DFT results

Formula, Symmetry, Case, Theory, Remark, Result
amorphous ternary oxide containing indium and gallium in a mole ratio of 2 to 1, -, "O atom (bonded to 3 In and 1 Ga; 2.69 Å from the defect) at an O vacancy (charge +2; the missing O was bonded to 1 In and 2 Ga; nearest metals Ga at 2.3 Å, Ga at 2.4 Å, In at 2.4 Å, Ga at 3.1 Å and Ga at 3.1 Å)", r2SCAN, "such values missed their lab check; a learned potential made the glass; the structure isn't a minimum in HSE06; includes a lasting rearrangement of the glass; the sign means little, as η is near 1", ¹⁷O QCC (C_Q) -3.10 MHz; asymmetry parameter of the nuclear quadrupole interaction 0.99
initial complex of HfCl4 with Zn(C2H5)2 on the gas-phase ligand-exchange pathway to Hf(C2H5)Cl3 + Zn(C2H5)Cl, -, multiplicity: singlet, ωB97M-V//ωB97X-D3(BJ), not checked against measurements, ΔH_298 with respect to the isolated reactants -27.2 kJ/mol
bare monoclinic HfO2(001), -, "ordered monolayer of the thiol C8H18S (R-SH → RS* + H*, R = octyl, H* on a surface anion)", r²SCAN+rVV10 on rev-vdW-DF2 geometries, "this kind of calculation missed its lab check; at one density or more, includes a rearrangement of the surface", more stable of the coverages 2.53 and 3.79 by energy per molecule 2.53 molecules/nm²
hcp Ru(0001) / 1 atomic plane of bcc Mo(110) / hcp Ru(0001) junction, -, "layers named in order from the bottom, domain matching 15:14:15 in surface cells, strain within 1.8%, close-packed rows offset in azimuth by 11° then 11° relative to the preceding layer", RPBE, the same calculation in r2SCAN missed its lab check; an idealized interface; a layer is distorted or partly rebuilt, work of adhesion between the Mo and the upper Ru 4.82 J m⁻²
Si at the Σ7 (321)[-111] symmetric tilt grain boundary in fcc Rh, -, "substituting for Rh, 3.7 solute atoms per nm²", r2SCAN, the solute changed the boundary's structure, minimum Si–Rh separation 2.31 Å; net Bader charge of the Si solute atom 1.16 e; extra boundary-normal displacement of the grains compared with the clean boundary (positive = expansion) -0.10 Å
amorphous ternary oxide containing indium and zinc in a mole ratio of 1 to 3, -, "O atom (bonded to 2 In and 3 Zn at 2.06 to 2.23 Å), defect-free, melt-quenched sample 2", r2SCAN, such values missed their lab check; a learned potential made the glass, ¹⁷O QCC (C_Q) -1.51 MHz; asymmetry parameter of the nuclear quadrupole interaction 0.76
HfSiO4, "I4_1/amd, no. 141", "hafnium–oxygen divacancy (VHf–VO), charge -3, spin 1/2, about Cs symmetry, nucleus: O with 1 Si at 1.63 Å and 2 Hf at 2.19 to 2.28 Å, 1.63 Å from the atom with the most spin", DD-PBE0 on HSE06 geometries, "the sign means little, as η is near 1", ¹⁷O quadrupole coupling constant 3.34 MHz
clean TiN(100) surface, -, "reaction [C4H7O]* + MoF6 → F* + [C4H7O]MoF5* at a full inhibitor layer of butanal (bound by butanal → C4H7O* + ½ H2; 5.6 per nm²), less one molecule per cell,, 10 Pa gas pressure, 1.78 nm² cell", transition-state theory on r²SCAN+rVV10, "not checked against measurements; a lower path may exist; from a constrained structure, not a true saddle; the product can fall back, so it assumes a further step that takes 1 s; the top may be a constrained point on the way into the layer; with estimated vibrations", "log10 of the net rate per site in s⁻¹ at 250 °C, ignoring competing reactions -15.8; log10 of the net rate per site in s⁻¹ at 400 °C, ignoring competing reactions -12.3; log10 of the net rate per site in s⁻¹ at 550 °C, ignoring competing reactions -10.1"
gas-phase dissociation iPr-amd⁺ (rearranged) → (CH3)2CHNCNCH(CH3)2⁺ + CH3, -, "parent molecule: the neutral radical of the N,N'-diisopropylacetamidinato ligand", ωB97M-V//ωB97X-D3(BJ), not checked against measurements, 0 K dissociation energy 3.90 eV
a-Si3N4 with 4.3 NH2 sites and 4.3 NH sites per nm² of surface, -, "O atom (in C6MoO6; bonded to C, and to Si of the surface) of reacted Mo(CO)6 (turned into C6H2MoNO6 (with NH2 from the slab, on Si)), surface coverage 0.86 nm⁻²", r²SCAN+rVV10, "one small patch, and a learned potential made the glass; the surface is metastable, as it has a lower form; other products may be lower", oxygen–carbon bond length 1.34 Å; adsorbate–substrate bond distance d(O–Si) 1.67 Å; z − z(top heavy atom of the adsorbate-free surface) -0.9 Å
gaseous HfF(NH3), -, name: amminefluorohafnium, PBE0-D3(BJ)//ωB97X-D3(BJ), not checked against measurements, vertical ionization energy 5.92 eV; adiabatic ionization energy (AIE) 5.87 eV; vertical electron affinity (VEA) 0.17 eV
Cu 2-mer on clean Si(100) reconstructed p(2×2) with buckled dimers, -, prior to any reaction with the substrate, PBEsol, the same calculation in r2SCAN+rVV10 missed its lab check; may include a change of the surface itself; an atom lies within the surface, energy of the heaped or upright form less the flat-lying form -0.07 eV
hexafluorobutadiene adsorbed on a free monolayer of WSe2, -, "not dissociated, surface concentration 0.66E14 cm-2", r²SCAN+rVV10, -, surface deformation energy 0.00 eV; energy cost of distorting the adsorbate from its free geometry to its adsorbed geometry 0.01 eV; interaction energy of the deformed adsorbate and surface -0.42 eV; dispersion component of the adsorption energy from the nonlocal correlation functional -0.32 eV
amorphous ternary oxide containing indium and zinc in a mole ratio of 1 to 2, -, "In atom (bonded to 6 O; 3.61 Å from the defect) at an O vacancy holding two H (charge 0; as two H on metals; the missing O was bonded to 4 In; nearest metals In at 2.3 Å, In at 2.6 Å, In at 2.6 Å, In at 2.8 Å and Zn at 3.0 Å)", r2SCAN, "such values missed their lab check, which had only other elements; a learned potential made the glass", indium-115 quadrupolar coupling C_Q -222 MHz; asymmetry parameter of the nuclear quadrupole interaction 0.64
gaseous CHCCHCCCHCHO, -, at 10 Pa with 100 Pa N2 as the bath gas, unimolecular rate theory on CCSD(T)//PBE0-D3(BJ), the same calculation in ωB97M-V missed its lab check on main-group rates; faster routes may be missing, log10 of the upper-bound overall first-order rate of one-step unimolecular decomposition in s⁻¹ at 100 °C -26.5; log10 of the upper-bound overall first-order rate of one-step unimolecular decomposition in s⁻¹ at 200 °C -16.7; log10 of the upper-bound overall first-order rate of one-step unimolecular decomposition in s⁻¹ at 300 °C -10.3; log10 of the upper-bound overall first-order rate of one-step unimolecular decomposition in s⁻¹ at 400 °C -5.8; temperature where the upper bound to the summed rate of one-step unimolecular decomposition pathways equals 0.01 s⁻¹ 520 °C
gas-phase reaction Al(CH3O)(CH3)2 → AlH(CH3)2 + HCHO, -, -, CCSD(T)//PBE0-D3(BJ), the same calculation in ωB97M-V missed its lab check on main-group barriers; the saddle lies below the separated products, activation enthalpy at 298 K (one step) 191.4 kJ/mol